Calculated properties

non-crystalline InGaZnO4, O atom (bonded to 1 In, 2 Ga and 1 Zn; 2.61 Å from the defect) at interstitial H (charge -1; as H on metal; nearest metals Zn at 1.7 Å, In at 1.9 Å, Zn at 2.4 Å, In at 3.1 Å and Ga at 3.5 Å) | r2SCAN meta-GGA (remark: not checked against measurements; a learned potential made the glass; usually not the lowest form at this charge; without the cell's charged background, about 0.2 eV higher per unit of positive charge; with the core hole its sign may differ) | initial-state O 1s binding-energy shift (relative to its element's mean in the defect-free film): 0.20 eV | initial-state O 1s binding-energy shift (relative to the same atom without the defect): -0.33 eV